1. Ca4Mg [P-421c], (001) surface, 15.4 Å film: LDA (remark: doubtful) electronic density of states near the Fermi level (within about 0.2 eV) 1.289 states/eV per atom